Calculated properties

| Compound | Space group | System | Method | Remark | Result |
|---|---|---|---|---|---|
| Au₉CdIn₂ | No. 164 | - | MACE-MPA-0 (machine-learned potential) | - | cell volume per atom 19 A^3/atom |
| LiNbO3-type ZnTiO3 | R3c | -1.5% uniaxial strain along [0001] | HSE06+BSE | - | binding energy of the lowest Q = 0 exciton 0.475 eV; lowest bright exciton energy 4.252 eV; refractive index at 589 nm including excitonic effects 2.454 |
| Sr₂SnI₆ | No. 12 | +1.5% biaxial strain parallel to (001) | rVV10 | - | strain energy 1.578 meV/atom; average of the two in-plane principal stresses (tension taken as positive) 0.374 GPa |
| B4AlSb3As2 | Imm2 | +1.5% uniaxial strain along [001] | GGA-PBEsol | - | cell volume per atom 18 A^3/atom |
| Mg₅ZnSe₆ | No. 8 | - | r2SCAN+D3(BJ) | - | formation energy per atom -1.3 eV per atom |
| CsRbIn2O4 | I-4 | - | GGA-PBEsol | - | formation energy per atom -1.5 eV per atom |
| CuNb₂Sb₃ | No. 115 | uniaxial [001] strain of +0.75% | r²SCAN | - | computed VBM–CBM gap 0.0 eV |
| Ag₄OSe | No. 99 | - | r2SCAN+D3(BJ) | doubtful: it relaxed to a cell whose proportions differ from the given one's by over 8% | directionally averaged hole effective mass (harmonic mean) 0.448 m_0 |
| Sn₂CuIn | No. 123 | - | vdW-DF-cx | doubtful | Fermi-surface average of v_F 10.12 10⁵ m/s |
| CsTaOI₃Br | No. 1 | - | RS-DDH+SOC | - | computed VBM–CBM gap 2.0 eV |
| ZrTiPt | No. 129 | - | r²SCAN | - | lattice constant a 3.233 Å; cell length c 10.31 Å; theoretical density 10.29 g/cm³; average distance from each atom to its closest neighbor 2.780 Å |
| In2Ga3Sb5 | R3m | - | r²SCAN | - | formation energy per atom -0.2 eV per atom |